First-principles data

When trigonal InSbTe [No. 164] is calculated with r2SCAN+rVV10, the shear modulus is 13 GPa and the Young's modulus is 34 GPa. We ran r2SCAN+rVV10 on trigonal LiZrNTe [No. 156] and found that its shear modulus is 41 GPa and its Young's modulus is 106 GPa.